Relaxed structures from a DFT study of SiH3N(CH3)2 adsorbed on Co/Si-terminated CoSi(100) precovered with 3.2 Me-amd per nm²

They can include metastable forms and reference structures, such as a clean host or a free molecule. Learned potentials proposed many of the starting structures, and made any amorphous part.

A slab (C22Co64H54N11Si65), relaxed in rev-vdW-DF2 with the first 64 atoms held:
216
Lattice="12.4992 0 0 0 12.4992 0 0 0 27.5" pbc="T T F"
Co 0 2.219 6
Co 6.25 2.219 6
Co 3.125 5.344 6
Co 9.374 5.344 6
Co 0 8.469 6
Co 6.25 8.469 6
Co 3.125 11.594 6
Co 9.374 11.594 6
Si 0.983 0 6.055
Si 7.232 0 6.055
Si 4.107 3.125 6.055
Si 10.357 3.125 6.055
Si 0.983 6.25 6.055
Si 7.232 6.25 6.055
Si 4.107 9.374 6.055
Si 10.357 9.374 6.055
Si 4.687 0.58 6.874
Si 10.937 0.58 6.874
Co 2.468 1.562 6.929
Co 8.718 1.562 6.929
Si 1.562 3.704 6.874
Si 7.812 3.704 6.874
Co 5.593 4.687 6.929
Co 11.842 4.687 6.929
Si 4.687 6.829 6.874
Si 10.937 6.829 6.874
Co 2.468 7.812 6.929
Co 8.718 7.812 6.929
Si 1.562 9.954 6.874
Si 7.812 9.954 6.874
Co 5.593 10.937 6.929
Co 11.842 10.937 6.929
Co 4.687 2.468 8.21
Co 10.937 2.468 8.21
Co 1.562 5.593 8.21
Co 7.812 5.593 8.21
Co 4.687 8.718 8.21
Co 10.937 8.718 8.21
Co 1.562 11.842 8.21
Co 7.812 11.842 8.21
Si 0.58 1.562 8.264
Si 6.829 1.562 8.264
Si 3.704 4.687 8.264
Si 9.954 4.687 8.264
Si 0.58 7.812 8.264
Si 6.829 7.812 8.264
Si 3.704 10.937 8.264
Si 9.954 10.937 8.264
Co 5.344 0 9.138
Co 11.594 0 9.138
Si 3.125 0.983 9.084
Si 9.374 0.983 9.084
Co 2.219 3.125 9.138
Co 8.469 3.125 9.138
Si 0 4.107 9.084
Si 6.25 4.107 9.084
Co 5.344 6.25 9.138
Co 11.594 6.25 9.138
Si 3.125 7.232 9.084
Si 9.374 7.232 9.084
Co 2.219 9.374 9.138
Co 8.469 9.374 9.138
Si 0 10.357 9.084
Si 6.25 10.357 9.084
Co 0.015 2.224 10.422
Co 6.273 2.217 10.419
Co 3.137 5.335 10.416
Co 9.388 5.343 10.427
Co 0.01 8.472 10.423
Co 6.265 8.476 10.423
Co 3.142 11.606 10.418
Co 9.395 11.607 10.423
Si 4.111 3.104 10.485
Si 10.357 3.111 10.495
Si 0.978 6.245 10.471
Si 7.241 6.243 10.49
Si 4.109 9.382 10.485
Si 10.359 9.372 10.498
Si 0.983 12.492 10.496
Si 7.237 12.498 10.501
Si 4.706 0.558 11.322
Si 10.961 0.554 11.337
Si 1.595 3.68 11.308
Si 7.837 3.692 11.329
Co 5.607 4.656 11.283
Co 11.838 4.675 11.326
Si 4.695 6.812 11.291
Si 10.953 6.803 11.336
Co 2.479 7.767 11.29
Co 8.74 7.765 11.328
Si 1.563 9.919 11.296
Si 7.816 9.941 11.286
Co 5.606 10.918 11.35
Co 2.481 1.532 11.354
Co 8.735 1.541 11.358
Co 11.856 10.914 11.35
Co 4.724 2.466 12.595
Co 10.969 2.457 12.611
Co 1.594 5.61 12.57
Co 7.859 5.625 12.613
Co 4.726 8.717 12.572
Co 10.97 8.703 12.594
Co 1.609 11.796 12.582
Co 7.862 11.824 12.598
Si 0.613 1.515 12.803
Si 6.855 1.532 12.796
Si 3.721 4.666 12.779
Si 9.948 4.658 12.818
Si 0.574 7.78 12.828
Si 6.848 7.812 12.824
Si 3.735 10.927 12.834
Si 10.002 10.938 12.844
Co 8.477 9.335 13.33
Si 0.11 4 13.397
Si 6.308 4.073 13.419
Co 5.33 6.19 13.405
Si 3.215 7.17 13.44
Co 2.247 9.283 13.363
Co 2.253 3.048 13.493
Co 8.466 3.026 13.526
Co 5.395 12.419 13.472
Co 11.665 12.398 13.506
Si 3.175 0.882 13.597
Si 9.451 0.898 13.622
Co 11.609 6.08 13.559
Si 9.51 7.211 13.615
Si 0.089 10.264 13.626
Si 6.316 10.278 13.612
N 9.068 0.719 15.437
N 2.738 0.766 15.411
H 11.489 2.005 15.447
N 2.633 3.064 15.418
H 5.591 8.101 15.428
N 5.865 10.175 15.42
H 2.45 11.202 15.387
H 9.478 11.169 15.402
N 5.642 12.464 15.402
N 11.923 12.458 15.436
H 5.003 1.947 15.506
N 8.585 2.974 15.464
H 2.894 5.141 15.466
N 11.48 6.105 15.49
N 9.438 7.166 15.464
H 0.258 8.155 15.522
H 7.886 8.543 15.455
N 12.363 10.194 15.47
H 8.253 5.029 15.594
H 1 5.701 15.661
H 6.69 1.718 15.871
C 5.701 1.277 16.024
C 11.883 1.243 16.132
C 8.781 1.842 16.129
C 2.726 1.93 16.096
C 3.033 4.275 16.122
C 5.413 8.963 16.087
C 5.788 11.355 16.099
C 12.165 11.358 16.132
C 9.1 11.925 16.104
C 2.652 12.001 16.118
C 8.174 4.14 16.23
C 10.44 6.575 16.151
C 8.425 7.916 16.186
C 0.232 9.002 16.217
C 0.094 5.564 16.256
H 4.321 8.994 16.272
H 0.397 1.56 16.424
H 4.11 4.243 16.377
H 12.477 4.477 16.436
H 8.09 11.611 16.403
H 7.111 4.054 16.54
H 7.685 7.261 16.68
H 1.233 9.089 16.685
H 3.578 11.75 16.651
H 1.835 12.021 16.843
H 8.866 8.595 16.938
H 11.25 1.231 17.035
H 5.931 8.789 17.046
H 11.996 8.774 17.006
H 9.75 11.922 16.99
H 5.465 1.274 17.099
H 8.786 4.292 17.135
H 2.467 4.44 17.055
H 0.242 6.073 17.225
H 5.798 6.029 17.353
C 8.663 1.813 17.635
C 2.859 1.948 17.601
C 5.883 11.293 17.609
C 12.203 11.317 17.644
C 10.336 6.466 17.656
H 3.696 2.596 17.902
H 6.706 10.628 17.911
H 8.715 0.798 18.04
H 3.022 0.949 18.018
H 7.711 2.26 17.957
H 10.759 5.514 18.004
H 9.293 6.518 17.985
H 3.528 6.749 18.027
H 0.586 10.771 18.009
H 11.321 10.775 18.026
H 4.962 10.873 18.047
H 1.951 2.373 18.063
H 9.47 2.407 18.095
H 6.057 12.274 18.06
H 12.21 12.316 18.09
H 10.887 7.276 18.163
Si 4.872 6.296 18.49
H 6.638 4.183 19.002
H 5.472 7.405 19.317
N 4.66 4.809 19.357
H 5.585 2.952 19.748
C 5.829 4.032 19.732
H 2.662 5.19 19.895
H 3.256 3.562 20.313
C 3.536 4.63 20.259
H 6.218 4.298 20.737
H 3.756 4.967 21.294

A slab (C22Co64H54N11Si65), relaxed in rev-vdW-DF2 with the first 64 atoms held:
216
Lattice="12.4992 0 0 0 12.4992 0 0 0 30" pbc="T T F"
Co 0 2.219 6
Co 6.25 2.219 6
Co 3.125 5.344 6
Co 9.374 5.344 6
Co 0 8.469 6
Co 6.25 8.469 6
Co 3.125 11.594 6
Co 9.374 11.594 6
Si 0.983 0 6.055
Si 7.232 0 6.055
Si 4.107 3.125 6.055
Si 10.357 3.125 6.055
Si 0.983 6.25 6.055
Si 7.232 6.25 6.055
Si 4.107 9.374 6.055
Si 10.357 9.374 6.055
Si 4.687 0.58 6.874
Si 10.937 0.58 6.874
Co 2.468 1.562 6.929
Co 8.718 1.562 6.929
Si 1.562 3.704 6.874
Si 7.812 3.704 6.874
Co 5.593 4.687 6.929
Co 11.842 4.687 6.929
Si 4.687 6.829 6.874
Si 10.937 6.829 6.874
Co 2.468 7.812 6.929
Co 8.718 7.812 6.929
Si 1.562 9.954 6.874
Si 7.812 9.954 6.874
Co 5.593 10.937 6.929
Co 11.842 10.937 6.929
Co 4.687 2.468 8.21
Co 10.937 2.468 8.21
Co 1.562 5.593 8.21
Co 7.812 5.593 8.21
Co 4.687 8.718 8.21
Co 10.937 8.718 8.21
Co 1.562 11.842 8.21
Co 7.812 11.842 8.21
Si 0.58 1.562 8.264
Si 6.829 1.562 8.264
Si 3.704 4.687 8.264
Si 9.954 4.687 8.264
Si 0.58 7.812 8.264
Si 6.829 7.812 8.264
Si 3.704 10.937 8.264
Si 9.954 10.937 8.264
Co 5.344 0 9.139
Co 11.594 0 9.139
Si 3.125 0.983 9.084
Si 9.374 0.983 9.084
Co 2.219 3.125 9.139
Co 8.469 3.125 9.139
Si 0 4.107 9.084
Si 6.25 4.107 9.084
Co 5.344 6.25 9.139
Co 11.594 6.25 9.139
Si 3.125 7.232 9.084
Si 9.374 7.232 9.084
Co 2.219 9.374 9.139
Co 8.469 9.374 9.139
Si 0 10.357 9.084
Si 6.25 10.357 9.084
Co 0.021 2.236 10.426
Co 6.272 2.241 10.428
Co 3.139 5.328 10.425
Co 9.388 5.343 10.428
Co 0.005 8.466 10.425
Co 6.26 8.453 10.417
Co 3.139 11.605 10.416
Co 9.398 11.608 10.418
Si 0.983 0.003 10.492
Si 7.24 0.018 10.483
Si 4.115 3.121 10.509
Si 10.358 3.121 10.501
Si 0.978 6.232 10.482
Si 7.235 6.226 10.502
Si 4.105 9.363 10.467
Si 10.36 9.37 10.495
Si 4.698 0.568 11.286
Si 10.963 0.558 11.329
Si 1.599 3.673 11.338
Si 4.703 6.802 11.313
Si 10.947 6.812 11.335
Co 2.468 7.767 11.277
Co 8.734 7.764 11.325
Si 1.552 9.924 11.291
Si 7.816 9.948 11.259
Co 5.607 10.903 11.273
Co 11.854 10.918 11.341
Co 2.486 1.538 11.356
Co 8.738 1.546 11.356
Si 7.837 3.684 11.352
Co 5.606 4.664 11.374
Co 11.84 4.687 11.35
Co 4.737 2.436 12.614
Co 10.983 2.455 12.607
Co 1.601 5.595 12.603
Co 7.842 5.591 12.627
Co 4.719 8.739 12.569
Co 10.955 8.714 12.6
Co 1.603 11.803 12.574
Co 7.871 11.857 12.564
Si 0.617 1.513 12.804
Si 6.871 1.581 12.847
Si 3.723 4.618 12.822
Si 9.954 4.67 12.836
Si 0.565 7.799 12.83
Si 6.829 7.767 12.78
Si 3.729 10.932 12.79
Si 10.009 10.926 12.833
Co 8.44 9.354 13.31
Co 5.398 12.425 13.338
Si 0.088 4.023 13.443
Si 3.177 7.189 13.39
Co 2.243 9.297 13.355
Si 6.342 10.309 13.403
Co 8.537 3.009 13.532
Co 5.306 6.18 13.517
Co 11.658 12.398 13.493
Si 3.229 0.835 13.6
Si 9.444 0.866 13.609
Co 2.252 2.975 13.567
Co 11.573 6.137 13.578
Si 9.45 7.21 13.582
Si 0.101 10.285 13.642
Si 6.331 4.066 13.653
H 3.233 11.018 15.342
H 8.811 11.069 15.298
N 11.974 0.029 15.401
N 2.975 0.588 15.433
N 8.992 0.642 15.407
H 6.257 1.891 15.449
H 11.309 2.013 15.437
N 9.326 7.293 15.424
H 7.448 8.184 15.376
N 2.563 2.853 15.502
N 8.794 2.926 15.471
N 5.935 3.954 15.468
N 5.361 6.193 15.459
N 11.438 6.388 15.498
H 5.065 8.264 15.542
N 0.027 10.291 15.504
H 8.572 4.989 15.608
H 0.94 5.901 15.624
H 0.516 8.282 15.578
H 2.638 4.929 15.657
C 11.937 1.343 16.037
H 0.443 1.793 16.043
C 2.782 1.714 16.15
C 8.929 1.783 16.125
C 5.616 5.088 16.139
C 10.393 6.878 16.141
C 8.199 7.893 16.121
C 12.346 11.485 16.122
C 3.284 11.824 16.089
C 8.886 11.851 16.069
C 5.952 2.675 16.157
C 8.908 4.155 16.235
C 4.952 7.386 16.193
C 2.591 4.056 16.317
C 0.058 5.882 16.268
C 0.483 9.136 16.262
H 4.95 2.409 16.516
H 9.961 4.343 16.516
H 3.879 7.328 16.469
H 4.302 11.814 16.523
H 12.375 4.83 16.561
H 8.488 8.801 16.681
H 1.502 9.272 16.673
H 9.762 11.616 16.7
H 7.969 11.792 16.683
H 7.726 7.183 16.821
H 2.556 11.581 16.877
H 6.648 2.66 17.007
H 1.707 4.138 16.971
H 3.475 4.078 16.97
H 11.553 1.317 17.067
H 5.535 7.557 17.113
H 12.298 8.891 17.091
H 8.306 4.142 17.162
H 0.288 6.468 17.175
C 9.055 1.728 17.629
C 10.3 6.968 17.645
C 0.05 11.585 17.618
C 2.791 1.684 17.662
C 5.593 5.096 17.652
H 0.524 0.034 17.895
H 9.483 0.776 17.963
H 9.696 2.542 17.997
H 4.715 5.63 18.04
H 6.487 5.617 18.038
H 9.361 6.511 17.992
H 10.28 8.02 17.975
H 0.665 10.768 18.007
H 2.944 0.677 18.059
H 8.079 1.831 18.131
H 1.837 2.075 18.052
H 3.58 2.329 18.077
H 5.594 4.085 18.072
H 11.577 11.542 18.141
H 11.125 6.461 18.151
H 5.868 1.3 18.879
H 7.078 3.246 19.833
H 5.84 12.271 19.79
C 5.818 0.866 19.894
H 4.838 1.153 20.329
N 6.942 1.323 20.696
C 6.998 2.771 20.827
H 6.097 3.19 21.323
H 7.88 3.069 21.412
H 7.556 11.415 21.46
Si 7.596 0.324 21.949
H 8.995 0.766 22.216
H 6.853 0.383 23.254

A slab (C22Co64H54N11Si65), relaxed in rev-vdW-DF2 with the first 64 atoms held:
216
Lattice="12.4992 0 0 0 12.4992 0 0 0 30" pbc="T T F"
Co 0 2.219 6
Co 6.25 2.219 6
Co 3.125 5.344 6
Co 9.374 5.344 6
Co 0 8.469 6
Co 6.25 8.469 6
Co 3.125 11.594 6
Co 9.374 11.594 6
Si 0.983 0 6.055
Si 7.232 0 6.055
Si 4.107 3.125 6.055
Si 10.357 3.125 6.055
Si 0.983 6.25 6.055
Si 7.232 6.25 6.055
Si 4.107 9.374 6.055
Si 10.357 9.374 6.055
Si 4.687 0.58 6.874
Si 10.937 0.58 6.874
Co 2.468 1.562 6.929
Co 8.718 1.562 6.929
Si 1.562 3.704 6.874
Si 7.812 3.704 6.874
Co 5.593 4.687 6.929
Co 11.842 4.687 6.929
Si 4.687 6.829 6.874
Si 10.937 6.829 6.874
Co 2.468 7.812 6.929
Co 8.718 7.812 6.929
Si 1.562 9.954 6.874
Si 7.812 9.954 6.874
Co 5.593 10.937 6.929
Co 11.842 10.937 6.929
Co 4.687 2.468 8.21
Co 10.937 2.468 8.21
Co 1.562 5.593 8.21
Co 7.812 5.593 8.21
Co 4.687 8.718 8.21
Co 10.937 8.718 8.21
Co 1.562 11.842 8.21
Co 7.812 11.842 8.21
Si 0.58 1.562 8.264
Si 6.829 1.562 8.264
Si 3.704 4.687 8.264
Si 9.954 4.687 8.264
Si 0.58 7.812 8.264
Si 6.829 7.812 8.264
Si 3.704 10.937 8.264
Si 9.954 10.937 8.264
Co 5.344 0 9.139
Co 11.594 0 9.139
Si 3.125 0.983 9.084
Si 9.374 0.983 9.084
Co 2.219 3.125 9.139
Co 8.469 3.125 9.139
Si 0 4.107 9.084
Si 6.25 4.107 9.084
Co 5.344 6.25 9.139
Co 11.594 6.25 9.139
Si 3.125 7.232 9.084
Si 9.374 7.232 9.084
Co 2.219 9.374 9.139
Co 8.469 9.374 9.139
Si 0 10.357 9.084
Si 6.25 10.357 9.084
Co 0.021 2.236 10.426
Co 6.272 2.241 10.428
Co 3.138 5.328 10.425
Co 9.388 5.343 10.427
Co 0.005 8.466 10.425
Co 6.259 8.453 10.417
Co 3.14 11.605 10.415
Co 9.398 11.608 10.418
Si 0.983 0.003 10.491
Si 7.24 0.018 10.483
Si 4.115 3.121 10.508
Si 10.358 3.121 10.5
Si 0.978 6.232 10.482
Si 7.234 6.226 10.5
Si 4.105 9.364 10.467
Si 10.36 9.371 10.495
Si 4.698 0.568 11.287
Si 10.963 0.559 11.329
Si 1.598 3.674 11.338
Si 4.702 6.802 11.313
Si 10.946 6.812 11.334
Co 2.467 7.768 11.276
Co 8.733 7.763 11.322
Si 1.552 9.924 11.291
Si 7.815 9.949 11.258
Co 5.607 10.902 11.274
Co 11.855 10.919 11.341
Co 2.487 1.537 11.355
Co 8.738 1.546 11.356
Si 7.837 3.683 11.352
Co 5.606 4.664 11.374
Co 11.839 4.688 11.35
Co 4.737 2.435 12.614
Co 10.983 2.456 12.606
Co 1.6 5.596 12.603
Co 7.84 5.59 12.625
Co 4.719 8.739 12.57
Co 10.955 8.714 12.6
Co 1.603 11.804 12.573
Co 7.87 11.857 12.564
Si 0.617 1.515 12.802
Si 6.871 1.581 12.847
Si 3.723 4.618 12.82
Si 9.953 4.67 12.836
Si 0.565 7.799 12.831
Si 6.828 7.767 12.776
Si 3.73 10.933 12.792
Si 10.01 10.925 12.832
Co 8.441 9.354 13.308
Co 5.399 12.424 13.338
Si 0.086 4.025 13.443
Si 3.175 7.19 13.389
Co 2.242 9.299 13.355
Si 6.345 10.307 13.405
Co 8.538 3.008 13.533
Co 5.305 6.18 13.518
Co 11.658 12.4 13.492
Si 3.23 0.837 13.6
Si 9.445 0.865 13.606
Co 2.252 2.976 13.564
Co 11.567 6.141 13.58
Si 9.445 7.208 13.577
Si 0.102 10.288 13.643
Si 6.332 4.066 13.655
H 3.186 11.018 15.346
H 8.841 11.06 15.303
N 11.973 0.036 15.401
N 2.975 0.594 15.432
N 8.986 0.637 15.401
H 11.298 2.017 15.433
N 9.31 7.296 15.419
H 7.359 8.006 15.375
H 6.265 1.891 15.458
N 2.562 2.858 15.498
N 8.799 2.922 15.474
N 5.934 3.953 15.471
N 5.346 6.189 15.459
N 11.429 6.409 15.501
H 5.024 8.256 15.542
N 0.023 10.298 15.504
H 2.605 4.933 15.646
H 8.611 4.989 15.586
H 0.926 5.902 15.624
H 0.512 8.289 15.58
C 11.942 1.356 16.026
H 0.445 1.811 16.006
C 2.782 1.72 16.148
C 8.923 1.776 16.124
C 5.605 5.085 16.14
C 10.386 6.911 16.138
C 8.156 7.848 16.11
C 12.344 11.492 16.122
C 3.277 11.826 16.087
C 8.889 11.849 16.069
C 5.958 2.676 16.164
C 8.911 4.157 16.232
C 4.931 7.379 16.197
C 2.574 4.062 16.31
C 0.044 5.89 16.268
C 0.477 9.144 16.264
H 4.958 2.407 16.527
H 9.957 4.33 16.548
H 3.862 7.308 16.488
H 4.307 11.797 16.49
H 12.349 4.839 16.558
H 8.375 8.821 16.586
H 1.496 9.28 16.677
H 9.756 11.633 16.718
H 7.964 11.779 16.669
H 7.778 7.157 16.884
H 2.569 11.605 16.898
H 6.657 2.669 17.013
H 1.69 4.132 16.967
H 3.459 4.102 16.959
H 11.578 1.341 17.064
H 8.272 4.168 17.135
H 5.525 7.558 17.108
H 12.291 8.9 17.092
H 0.282 6.466 17.179
C 9.017 1.686 17.628
C 10.301 7.051 17.639
C 0.043 11.583 17.619
C 2.791 1.692 17.66
C 5.576 5.095 17.652
H 0.47 0.049 17.912
H 9.654 0.846 17.931
H 10.03 8.081 17.916
H 1.812 2.022 18.047
H 4.7 5.635 18.035
H 6.471 5.614 18.041
H 9.508 6.396 18.035
H 0.699 10.792 17.996
H 3.008 0.698 18.06
H 8.03 1.504 18.086
H 3.534 2.389 18.075
H 9.428 2.602 18.066
H 5.57 4.086 18.076
H 11.232 6.789 18.147
H 11.575 11.479 18.141
H 5.825 1.354 18.934
H 7.213 3.274 19.67
C 5.741 1.039 19.99
H 5.669 12.441 20.005
H 4.788 1.454 20.382
N 6.901 1.484 20.745
C 7.082 2.928 20.711
H 6.216 3.478 21.137
H 7.981 3.216 21.274
H 7.331 11.647 21.813
Si 7.42 0.6 22.14
H 8.822 1.007 22.444
H 6.601 0.843 23.378
